Computed values

According to ωB97M-V//ωB97X-D3(BJ), the gas-phase abstraction Rh(EtCp)(chd) + H → Rh(cyclo[CH2CHCHCHCHCH])(EtCp) + H2 (chd: 1,3-cyclohexadiene) has a κ_Eck at 100 °C for the highest-lying TS of 2.4, a κ_Eck at 200 °C for the highest-lying TS of 1.7, a κ_Eck at 300 °C for the highest-lying TS of 1.5 and a κ_Eck at 400 °C for the highest-lying TS of 1.3. According to DFT-r2SCAN, Zn2SnO4 (P4122) with Ta on 25% of the Sn sites (3.1×10²¹ cm⁻³) (periodic array of neutral dopants, at the undoped r2SCAN lattice, no spin-orbit coupling) (remark: the same calculation in HSE06 missed its lab check) has a calculated Δ(EC − EV) on doping for the host-like band edges of 0.283 eV. According to DFT-PBEsol, centrosymmetric orthorhombic (Pbcn) HfO₂ with Al dopants on 6.25% and Ta dopants on 6.25% of the metal sites (lattice-matched to the polar phase's (001) plane under 0% biaxial strain, own minimum-energy orientation, cation disorder from a single Hf₂₈Al₂Ta₂O₆₄ SQS) (remark: not checked against measurements) has a calculated Eg (counting any defect levels) of 3.96 eV. According to DFT (LDA), polar orthorhombic (Pca21) ZrO₂ with Ca on 6.25% of the cation sites and Nb on 12.5% of the cation sites (zero pressure, one Zr₂₆Nb₄Ca₂O₆₄ SQS) (remark: not checked against measurements) has a calculated Eg (counting any defect levels) of 3.10 eV. At the PBEsol on r2SCAN+rVV10 geometries level, a free-standing ZrO₂ slab (parent phase: monoclinic P21/c, orientation: (001), cation layers: 6) (2×1 cell, bare, 1 La_Zr + 1 H_i per 54 Å² cell, dopants in the middle layers) (remark: not checked against measurements) shows a solution energy relative to hexagonal La₂O₃, H₂O and monoclinic ZrO₂ of 0.166 eV per La and an absolute change in vacuum-level offset upon doping of 0.15 eV. At the RPBE level, a single Ta adatom on 1.5% biaxially tensile-strained Cu(100) (remark: not checked against measurements; functionals disagree on its spin) shows an activation energy for adatom hopping along the easiest direction of 0.695 eV and a barrier for replacement of a surface-layer atom by the adatom (exchange process) of 0.243 eV. At the TASK level, an H interstitial near the SiO₂/GaN(11̄00) interface (distance to interface 1 = 3.3 Å, in a-SiO₂, CN(O) = 1 at q = +1, CN(Si) = 1 at q = -1) (remark: one site in one model; a metastable level in HSE06; the same calculation in HSE06 missed its lab check) shows a 0/-1 trap level above the GaN valence band edge of 0.73 eV. According to DFT-r2SCAN, an In atom (neighbours O at 2.03, 2.06, 2.10, 2.17 and 2.36 Å; nearest metal Zn at 3.00 Å; 1.95 Å from the defect) at an O vacancy (charge +2; the missing O was bonded to 2 In and 2 Zn; nearest metals Zn at 1.9 Å, In at 1.9 Å, Zn at 2.0 Å, In at 2.5 Å and Zn at 3.0 Å) in amorphous In-Zn oxide (In:Zn = 1:2) (remark: not checked against measurements; a learned potential made the glass; without the cell's charged background, about 0.2 eV higher per unit of positive charge; with the core hole its sign may differ) has an In 1s binding energy shift in the initial-state approximation, relative to the In mean in the pristine film of 0.26 eV and an initial-state In 1s core-level binding energy shift relative to the same atom in the defect-free structure of 0.58 eV. According to rev-vdW-DF2, an ordered monolayer of the phosphonic acid C11H25O3P (R-PO(OH)2 → RPO3H* + ½ H2, R = undecyl) on bare Ir(111) surface (coverage 4.49 molecules nm⁻², 2 per surface cell) (remark: not checked against measurements; a thicker slab probably binds a little more strongly) has a reaction energy per molecule relative to the uncoated surface and gas-phase molecules (negative = favorable) of -2.13 eV and a monolayer formation energy per unit area from the uncoated surface and the gas (negative if favourable) of -9.6 eV/nm². At the r2SCAN ΔSCF on r2SCAN+rVV10 geometries level, a surface Hf atom (bonded to 6 O, and to O of the adsorbate; 3.1 Å below the adsorbate-free surface's top heavy atom) beside reacted BuPO3H2 (split into C4H10O3P (on Hf) and H (on O)) on am-HfO₂ with a surface OH concentration of 6.7 per nm² (adsorbate coverage of 0.42 per nm²) (remark: its lab check passed, but had no case like this; one small patch, and a learned potential made the glass; its calibration, in a metal, may not carry over; other products may be lower; less sure for a transition metal in a compound) shows a Hf 4f7/2 BE (vs. E_vac of the adsorbate-free surface, one-point calibration to experiment) of 21.03 eV. According to HSE06 ΔSCF on r2SCAN+rVV10 geometries, an F atom (in C5H3F6O2; bonded to C; one of 6 alike) of reacted hexafluoroacetylacetone (enol) (turned into C5H3F6O2 (with H from the slab, on Si)) on H–Si(110) (one Si–H bond per top-layer atom) (adsorbate coverage of 0.80 per nm²) (remark: its lab check passed, but had no case like this; other products may be lower) has a F 1s BE (vs. E_vac of the adsorbate-free surface, one-point calibration to experiment) of 693.02 eV. According to HSE06-D3(BJ) on r2SCAN+rVV10 geometries, a bilayer of GaSe-type Ga2SSe (S-Ga-Ga-Se from the bottom) on SnS2 in AbC CbbC stacking (site order bottom to top, uppercase = anion, coherently strained layers) (remark: not checked against measurements) has an electrostatic potential jump from the vacuum below to the vacuum above of 225.4 mV. At the DFT-r2SCAN level, Si_Zn-doped Zn₂SnO₄ (P₄₁₂₂) at 3.12% Zn-site occupancy, 7.7×10²⁰ cm⁻³ (charge-neutral periodic doping, site bonded to 4 oxygen atoms, cell fixed to the undoped r2SCAN lattice, dopant site symmetry 2, no spin-orbit interaction) (remark: the same calculation in HSE06 missed its lab check; another form is close in energy, and other methods may prefer it) shows a calculated Δ(EC − EV) on doping for the host-like band edges of -0.100 eV. According to PBEsol on HSE06 geometries, a complex of substitutional N on the O site and an O vacancy in zircon (ZrSiO₄) (Q = +2, S = 1/2, point group ~Cs) has a total net spin on nitrogen atoms of 0.79 electrons, a total net spin on oxygen atoms of 0.21 electrons, a total net spin on silicon atoms of 0.01 electrons and a total net spin on zirconium atoms of -0.02 electrons. At the rev-vdW-DF2 level, the band of the antisymmetric C-H stretch of CH3 bonded to Ga and Mo (one mode per cell) at the reacting site after the step GaMe3 → GaMe2* + Me* on clean Mo(110) surface (A_cell = 1.1 nm²) (remark: not checked against measurements; the product may have lower forms) shows a surface-normal component of the infrared intensity per cell of 0.1 km/mol. At the DFT-HSE06 level, Sr on Hf's site next to a vacancy of O in HfZrO4 [Pc] (polar orthorhombic phase, Hf and Zr in alternate (001) planes, charge +1, spin 1/2, on the O site with 2 Hf and 1 Zr at a mean 2.11 Å, about C1 symmetry, nucleus: Hf with 8 O at 2.05 to 2.83 Å, 2.83 Å from the atom with the most spin) (remark: this charge is never the stable one; the isotropic part lacks core polarization) shows a hafnium-177 hyperfine interaction tensor eigenvalue closest to zero of -8.40 MHz, a principal component of A(¹⁷⁷Hf) with the second-largest magnitude of -8.95 MHz and a largest-magnitude principal value of the ¹⁷⁷Hf hyperfine tensor of -9.92 MHz. At the ωB97M-V//ωB97X-D3(BJ) level, the gas-phase dissociation Co(CO)(NO)(NMe3)⁻ → Co(CO)(NMe3) + NO⁻ (remark: not checked against measurements; spin-contaminated) shows a reaction energy for dissociation at 0 K of 1.92 eV. According to rev-vdW-DF2, the reaction Al(CH₃CH(CH₂)CH₃)Br₂* → AlBr₂* + CH₃CH(CH₂)CH₃* on Al-terminated D023-ZrAl₃(110) (remark: this method missed its lab check) has an Ea from the adsorbed reactant of 0.42 eV and a transition-state energy referenced to the vapor-phase reactant of -1.77 eV. According to DFT-r2SCAN, heavily germanium-doped GaSb (F-43m, 1.1×10²¹ dopant atoms/cm³ on 6.25% of the gallium sites) (neutral dopants in a periodic supercell, lattice constants fixed at the undoped r2SCAN+rVV10 values, without SOC) (remark: not checked against measurements) has a shift of the lowest split CBM level upon doping of -0.274 eV, a Bloch spectral weight of the lowest-lying level of the split CB edge of 81 %, a conduction band edge shift ΔEc on doping (second-lowest split level) of 0.330 eV and a CB-edge spectral weight in the 2nd-lowest split level of 15 %. According to DFT-r2SCAN, substitutional C on the O site in corundum (aluminum oxide) (net magnetization 1 μB (q = +5), 0 μB (q = +4), metastable geometry for q = +4) (remark: it has rearranged away from the named sites; one charge is never the lowest (negative U); the same atoms are lower as another defect; an unsure charge correction; one charge would lose its carrier to a band) has a mass-weighted displacement ΔQ between charge states +5 and +4 of 2.23 amu^½ Å and a largest atomic displacement between the +5 and +4 charge states of 0.25 Å. At the r2SCAN+rVV10//rev-vdW-DF2 level, dissociation of adsorbed CH₃C(C)CH into adsorbed CH₃CC and CH on the (101) surface of θ-CuAl₂, Al/Cu-terminated (remark: the same calculation in rev-vdW-DF2 missed its lab check) shows an Ea from the adsorbed reactant of 1.59 eV. According to ωB97M-V/C-PCM//B3LYP-D4, the NH₃-aided aqueous reaction of water with the SiGe model cluster GeH(SiH₃)(OH)-SiH₃ that breaks the Ge–Si bond (associative attack at 1 molar etchant, with 3 more water molecules included explicitly) (remark: this method missed its lab check; ωB97M-V's barriers for Ge and SiGe are far above those from measured etch rates) has a largest free energy barrier at 25 °C measured from the reactants or any preceding minimum of 127.6 kJ/mol and a log10(k_Eyring/s⁻¹) per bond at 25 °C with 1 mol/L etchant of -9.6. According to harmonic transition-state theory on r2SCAN+rVV10//rev-vdW-DF2, WO₂Cl₂(a) → WOCl₂(a) + O(a) on Si-terminated t-WSi₂(112) predosed to a coverage of 5.6 I atoms/nm² (lateral cell area: 1.24 nm²) (remark: the same calculation in rev-vdW-DF2 missed its lab check on clean surfaces' barriers; the surface itself rearranges; counts from the reactant's rearranged layer; the top may be too high, as its layer is in a higher form than the reactant's; may include a further rebuilding of the surface; may be too fast, as any rise to the separated fragments isn't counted) has a log10(reaction probability per collision from the gas) at 300 °C, site blocking by the layer ignored of 0.0. According to CCSD(T)//ωB97X-D3(BJ), the exchange reaction AlF₃(g) + In(CH₃)₃(g) → Al(CH₃)F₂(g) + In(CH₃)₂F(g) (remark: not checked against measurements) has a H(products) − H(reactants) at 298 K of 54.8 kJ/mol.